| Formula | System | Theory | Remark | Thermochemical threshold energy at 0 K [eV] |
|---|---|---|---|---|
| gas-phase dissociative ionization e⁻ + SiMe3(NH2) → SiMe3⁺ + NH2 + 2 e⁻ | - | CCSD(T)//ωB97X-D3(BJ) | not checked against measurements | 10.90 |
| ion-pair dissociation of gaseous MgO into Mg⁺ and O⁻ by electron impact | - | PBE0-D3(BJ)//ωB97X-D3(BJ) | not checked against measurements | 8.50 |
| the gas-phase dissociative ionization e⁻ + SbCl2(OEt) → SbCl(OEt)⁺ + Cl + 2 e⁻ | - | ωB97M-V//ωB97X-D3(BJ) | not checked against measurements | 11.08 |
| gas-phase dissociative ionization e⁻ + InMe3(NCMe) → InMe3⁺ + MeCN + 2 e⁻ | NCMe: acetonitrile | r2SCAN-D4//ωB97X-D3(BJ) | not checked against measurements | 8.25 |
| the gas-phase dissociative ionization e⁻ + W(CF3)F5 → WF5⁺ + CF3 + 2 e⁻ | - | B2GP-PLYP-D3(BJ)//ωB97X-D3(BJ) | not checked against measurements | 10.74 |
| gas-phase dissociative electron attachment e⁻ + ZrCl3(NEt2) → ZrCl2(NEt2)⁻ + Cl | - | r2SCAN-D4//ωB97X-D3(BJ) | not checked against measurements | 4.43 |
| the gas-phase dissociative electron attachment e⁻ + AlH2(AsH3) → AlH(AsH3) + H⁻ | - | B2GP-PLYP-D3(BJ)//ωB97X-D3(BJ) | not checked against measurements | 1.78 |
| gas-phase electron-impact dissociative ionization C2H2 + e⁻ → H⁺ + C2H + 2e⁻ | parent molecule: acetylene | CCSD(T)//ωB97X-D3(BJ) | - | 19.29 |
| gas-phase dissociative ionization e⁻ + Si(NMe2)(OMe) → Si(OMe) + NMe2⁺ + 2 e⁻ | - | CCSD(T)//ωB97X-D3(BJ) | not checked against measurements; a ground state's spin is unsure; the ion is taken intact, though it has a lower isomer | 12.95 |
| gas-phase dissociative ionization e⁻ + RhCp(CO)(SMe2) → Rh(CO)(SMe2) + Cp⁺ + 2 e⁻ | - | r2SCAN-D4//ωB97X-D3(BJ) | not checked against measurements | 11.64 |
| H⁻ + InHCl⁺ ion-pair channel of gas-phase InH2Cl under electron impact | - | B2GP-PLYP-D3(BJ)//ωB97X-D3(BJ) | not checked against measurements | 9.69 |
| gas-phase electron-impact dissociative ionization e + HfHF → HfF⁺ + H + 2e | - | PBE0-D3(BJ)//ωB97X-D3(BJ) | not checked against measurements | 9.77 |